Computed values

With r²SCAN, we obtain for Co4Ni2Cu11 [R-3m, #166] a volume of 11.2 Å³ per atom. Calculations on Chevrel-phase YMo6Se8 with r2SCAN+DMFT at 600 K with a fixed double counting, paramagnetic yield a paramagnet's gap by DMFT of 0.0 eV, a mass enhancement by DMFT of 1.10, an electronic heat capacity coefficient γ by DMFT, per formula unit of 24.8 mJ/(mol K²), a largest instantaneous local moment along one axis by DMFT of 1.69 μB and a paramagnet's largest lasting local moment along one axis by DMFT of 0.11 μB. Experimentally, it has a band gap of 0 eV (a metal, no gap). With r²SCAN, we obtain for Mn2Rh3O7(OH) [Cm, #8] (remark: the magnetic order is undecided) a magnetic moment of 0.00 μB per atom. Calculations on CsRb2Al3Si14 [R-3, #148] with LAK yield a magnetic moment of 0.00 μB per atom. With PBEsol, we obtain for Ta12CrGa5C6 [P-62m, #189] (remark: the magnetic order is undecided) a largest atomic moment of 1.01 μB, a magnetisation of 0.03 T, a size of the spin polarisation at Fermi level of 10 % and a lead of parallel spins over the best other order of 0.0 meV per magnetic atom. Calculations on Y4Fe3CoB4 [P-42m] with r²SCAN (remark: the magnetic order is undecided) yield a magnetic moment of 0.42 μB per atom. With PBEsol, we obtain for Nb3V2Te4 [C2/m] a density of 8.15 g/cm³, an energy above competing phases of 31 meV/atom and a states at Fermi level of 0.72 per eV per atom. Calculations on Hf3PtC2 [C2/m, #12] with r²SCAN yield a magnetic moment of 0.00 μB per atom. With r²SCAN, we obtain for CrMoO3 (0001) [R3c, #161] a surface energy of 1.58 J/m². With r²SCAN, we obtain for Li3Te2 [C2, #5] a magnetic moment of 0.00 μB per atom. Calculations on perovskite NaSbO3 with r²SCAN yield a formation energy of -1.74 eV per atom. Calculations on ZnNi2ZrO5 [C2, #5] with r2SCAN+U yield a calculated band gap of 3.27 eV. Calculations on Ca2FeAl2Si3O12(OH) [P21/m] with r2SCAN+U yield a volume of 10.5 Å³ per atom. Calculations on SiTeS4 [P2_1/c, #14] with r2SCAN+rVV10 yield a density of 3.14 g/cm³, an energy above competing phases of 50 meV/atom and a cohesive energy of 3.60 eV/atom. Calculations on TaNb2N5 [Cmcm] with G0W0 with spin-orbit coupling yield a calculated band gap of 1.60 eV. Calculations on La2PdS5 [P2_1/c, #14] with r2SCAN+rVV10 yield a formation energy of -1.71 eV per atom. With r²SCAN, we obtain for NiPd13Cu18 [Fm-3m, #225] (remark: the magnetic order is undecided) a largest atomic moment of 0.34 μB, a magnetisation of 0.01 T and a size of the spin polarisation at Fermi level of 16 %. With r²SCAN, we obtain for Co6Ir [Fm-3m] a volume of 12.8 Å³ per atom. With the RPA on the spins' coupling (on r2SCAN+U's orbitals), we obtain for LiV2OF7 [C2/m, #12] a lead of parallel spins by the RPA of -59 meV per magnetic atom. With r2SCAN+rVV10, we obtain for Sb2B3N3Te2Br2 [P321] a shear modulus of 24 GPa and a Young's modulus of 62 GPa. With HSE06, we obtain for OsGaAl [Fdd2] a calculated band gap of 1.21 eV. Calculations on HfZr4C4 [P-1, #2] with r²SCAN yield a volume of 14.5 Å³ per atom. Calculations on RbN2 [Immm, #71] with r²SCAN yield a largest atomic moment of 0.14 μB, a magnetisation of 0.00 T and a lead of parallel spins over the best other order of -17.4 meV per magnetic atom. Calculations on Cu8Si [Fm-3m, #225] (compare: mixture) with LDA against the same mixture relaxed again yield an energy in LDA above the mixture of its competing phases of 23 meV per atom. Calculations on Cu3MoO3 [P-1] with r²SCAN yield a density of 6.25 g/cm³, an energy above competing phases of 42 meV/atom, a cohesive energy of 4.84 eV/atom and a states at Fermi level of 0.18 per eV per atom. Calculations on NiScAlS4 [Cc, #9] with r2SCAN+rVV10 yield a largest atomic moment of 1.39 μB, a magnetisation of 0.00 T and a lead of parallel spins over the best other order of -20 meV per magnetic atom. With r2SCANh, we obtain for KLiO2 [Cmme] a calculated band gap of 4.99 eV. Calculations on HfTiCr3As5 [R3m, #160] with r²SCAN yield a bulk modulus of 110 GPa. Calculations on BaSrTc2O6 [I4/mmm] with HSE06 yield a formation energy of -2.26 eV per atom. Calculations on Co3NiIn6 [P3m1, #156] (without spin polarization) with r²SCAN yield a density of 8.82 g/cm³, a cohesive energy of 3.27 eV/atom and a states at Fermi level of 0.864 per eV per atom. Calculations on SrV4Si2 [Cmmm, #65] with r²SCAN yield a density of 4.51 g/cm³, a cohesive energy of 4.40 eV/atom and a states at Fermi level of 0.933 per eV per atom. With r²SCAN, we obtain for Ba2Zn2SiN4 [C2/c] a calculated least direct gap of 2.71 eV.